r²SCAN predicts that AuGe2PdSr (I-4m2) has a nearest-neighbour spacing d(Ge–Ge) of 2.56 Å, a shortest Au–Ge bond length of 2.58 Å, a shortest Pd–Ge bond length of 2.58 Å and a shortest Sr–Pd bond length of 3.41 Å.
r²SCAN predicts that LaYSc2In4 (R-3m) has a shortest Sc–In bond length of 3.14 Å, a shortest Y–In bond length of 3.15 Å and a shortest La–In bond length of 3.24 Å.
r²SCAN gives HgMgNaSb (F-43m) a shortest Mg–Hg bond length of 3.15 Å, a shortest Mg–Sb bond length of 3.15 Å and a shortest Na–Hg bond length of 3.15 Å.
r2SCAN+rVV10 gives Br6InKMg (P-31c) a shortest Mg–Br bond length of 2.67 Å, a shortest In–Br bond length of 2.69 Å and a shortest K–Br bond length of 3.22 Å.
r²SCAN gives Fe2Mo (Fd-3m) a nearest-neighbour spacing d(Fe–Fe) of 2.40 Å and a shortest Mo–Fe bond length of 2.81 Å.
r2SCAN+rVV10 gives C8H16N2S4 (P21/c) a shortest C–H bond length of 1.09 Å, a shortest C–N bond length of 1.34 Å and a shortest C–S bond length of 1.67 Å.
r²SCAN gives B2Mg2Rh5Si (P4/mbm) a shortest Rh–B bond length of 2.16 Å, a shortest Rh–Si bond length of 2.51 Å and a shortest Mg–B bond length of 2.61 Å.
r²SCAN predicts that K2O8RbTbV2 (P-3m1) has a shortest V–O bond length of 1.65 Å, a shortest Tb–O bond length of 2.26 Å, a shortest K–O bond length of 2.59 Å and a shortest Rb–O bond length of 3.07 Å.
r2SCAN+rVV10 predicts that Ag2BaCl8Rh (P-1) has a shortest Rh–Cl bond length of 2.32 Å, a shortest Ag–Cl bond length of 2.48 Å and a shortest Ba–Cl bond length of 3.10 Å.
r2SCAN+U gives Ba10Cu15O32Y5 (P-1) a shortest Cu–O bond length of 1.81 Å, a shortest Y–O bond length of 2.37 Å and a shortest Ba–O bond length of 2.68 Å.
r2SCAN+rVV10 predicts that C12H22BN (P21) has a shortest C–H bond length of 1.09 Å, a shortest H–B bond length of 1.22 Å, a shortest C–N bond length of 1.50 Å and a nearest-neighbour spacing d(C–C) of 1.51 Å.
r2SCAN+rVV10 predicts that Ag3BiTe3 (R-3) has a shortest Ag–Te bond length of 2.82 Å and a shortest Bi–Te bond length of 3.12 Å.
r²SCAN predicts that I2O6Pb (P21/c) has a shortest I–O bond length of 1.80 Å and a shortest Pb–O bond length of 2.47 Å.
r²SCAN predicts that N4PmTb3 (P2/c) has a shortest Tb–N bond length of 2.45 Å and a shortest Pm–N bond length of 2.51 Å.
r²SCAN gives anti-Ruddlesden–Popper As2Ca4O a shortest Ca–O bond length of 2.27 Å and a shortest Ca–As bond length of 2.95 Å.
r2SCAN+rVV10 gives NiGaTe (R-3m) a shortest Ni–Ga bond length of 2.41 Å and a shortest Ni–Te bond length of 2.53 Å.
r2SCAN+rVV10 predicts that C7H5N3O (P21/c) has a shortest H–O bond length of 1.05 Å, a shortest C–H bond length of 1.08 Å, a shortest C–N bond length of 1.16 Å and a nearest-neighbour spacing d(C–C) of 1.38 Å.
r²SCAN gives Mo3Rh6V (P21/m) a shortest V–Mo bond length of 2.63 Å, a shortest V–Rh bond length of 2.64 Å, a shortest Mo–Rh bond length of 2.66 Å and a nearest-neighbour spacing d(Rh–Rh) of 2.66 Å.
r2SCAN+rVV10 predicts that Sr2In2Bi2P (C2/m) has a shortest In–P bond length of 2.58 Å, a shortest Sr–P bond length of 3.02 Å and a shortest In–Bi bond length of 3.13 Å.
r2SCAN+rVV10 predicts that Gd2SbI2 (P-3m1) has a shortest Gd–Sb bond length of 3.04 Å and a shortest Gd–I bond length of 3.18 Å.
r²SCAN predicts that Fe3Zn (P2/m) has a nearest-neighbour spacing d(Fe–Fe) of 2.48 Å and a nearest-neighbour spacing d(Zn–Zn) of 2.48 Å.
r2SCAN+rVV10 predicts that CaCe2I6 (C2/m) has a shortest Ca–I bond length of 3.11 Å and a shortest Ce–I bond length of 3.22 Å.
r²SCAN gives AuCoS2 (P63/mmc) a shortest Co–S bond length of 2.25 Å and a shortest Au–S bond length of 2.31 Å.
r2SCAN+rVV10 predicts that Cs2S2Te (Cmc21) has a shortest Te–S bond length of 2.42 Å and a shortest Cs–S bond length of 3.50 Å.